Within DFT (r2SCAN), Ti3MnRh2Al3 in P-62m is found to have an elastic modulus c11 of 292 GPa, an elastic modulus c12 of 139 GPa, an elastic modulus c13 of 96.9 GPa, an elastic modulus c33 of 269 GPa and an elastic modulus c44 of 60.3 GPa. C₅H₁₀N₂O₈Zn in #2 was studied in r²SCAN+rVV10, where its avg. Bader vol. (N) equals 12.7 Å3, its avg. Bader vol. (H) equals 2.2 Å3, its avg. Bader vol. (Zn) equals 8.9 Å3, its avg. Bader vol. (C) equals 8.1 Å3 and its avg. Bader vol. (O) equals 17.2 Å3. ScCuSi₂ in #63 was studied in DFT (r2SCAN), where its ω_p equals 3.29 eV, its square root of the mean-square Fermi velocity equals 5.80 ×10⁵ m/s, its interconnect figure of merit ρλ equals 28.3 ×10⁻¹⁶ Ω m², its minimum plasma frequency equals 2.13 eV, its maximum plasma frequency equals 4.42 eV and its ρλ along the most favorable axis equals 16.6 ×10⁻¹⁶ Ω m². Sr₂Mg₇ in #166 was studied in DFT (r2SCAN), where its imaginary part of the interband dielectric function at 0.5 eV equals 78, its imaginary part of the interband dielectric function at 0.75 eV equals 56, its imaginary part of the interband dielectric function at 1 eV equals 34, its imaginary part of the interband dielectric function at 1.25 eV equals 23, its imaginary part of the interband dielectric function at 1.5 eV equals 19 and its imaginary part of the interband dielectric function at 2 eV equals 12. TiVC in #122 was studied in DFT (r2SCAN), where its CIELAB lightness L* equals 77, its CIE a* equals 0.00, its CIELAB b* equals 3 and its chroma in the CIE L*a*b* colour space equals 3. Sr₂PbCl₆ in #136 was studied in hybrid DFT (HSE06), where its calculated bandgap energy equals 5.58 eV. PrNdCl₆ in #174 was studied in r²SCAN+rVV10, where its conduction-band effective mass equals 1.20 m0. Within DFT (r2SCAN), Sc8Ti in I4/mmm is found to have an electric field gradient V_zz at Ti of -1.03 ×10²¹ V/m², an EFG asymmetry (Ti) of 0.00, an absolute value of eQV_zz/h at the titanium nucleus of 6.14 MHz and a highest zero-field quadrupole resonance frequency of the Ti nuclei of 1.31 MHz.